First-principles data

amorphous oxide of In and Zn in the atomic ratio 1:1, O atom (bonded to 3 In and 1 Zn; 3.54 Å from the defect) at interstitial H (charge +1; as a hydroxyl; nearest metals Zn at 2.5 Å, In at 2.6 Å, In at 2.6 Å, Zn at 2.6 Å and Zn at 2.9 Å) by HSE06 on r2SCAN geometries (remark: such values missed their lab check; a learned potential made the glass; includes a lasting rearrangement of the glass) → C_Q(¹⁷O) 3.04 MHz
the gas-phase ion-pair formation e⁻ + HfCl4(NMe3) → HfCl3(NMe3)⁺ + Cl⁻ + e⁻ by ωB97M-V//ωB97X-D3(BJ) (remark: not checked against measurements) → thermochemical threshold at 0 K 6.91 eV
gaseous AlH(nBu), name: butylhydridoaluminium by B2GP-PLYP-D3(BJ)//ωB97X-D3(BJ) (remark: not checked against measurements) → ionization energy without geometry relaxation 6.94 eV, E(neutral) − E(anion) with both at the neutral equilibrium geometry 0.43 eV, EA_ad 0.87 eV, vertical detachment energy (VDE) of the anion 1.15 eV
Si(nPr)(OMe)3 adsorbed on Si0.5Ge0.5(100)-(2×1), with one H on each dimer atom, coverage 0.41 × 10¹⁴ cm⁻², molecular state by r2SCAN+rVV10 in VASP (remark: not checked against measurements; one random arrangement of the alloy) → E_slab+ads − E_slab − E_ads,free -0.52 eV